crystal  space group  system  theory  remark  result
GaInO3  R3c  uniaxial [0001] strain of +3%  DFT (r2SCAN)  without LO-TO splitting  top zone-centre optical mode 643 cm⁻¹
F4KNaNi  I4mm  -  PBE+U  -  largest on-site spin moment 1.877 μ_B
Mg2CdZn5S8  R3m  -  PET-OMat-S (machine-learned potential)  -  formation energy per atom -0.9 eV/atom
Cu2NiO3  P4_2/mmc  -  DFT (PBE)  -  lowest zone-centre optic mode frequency (negative when imaginary) 28.49 cm⁻¹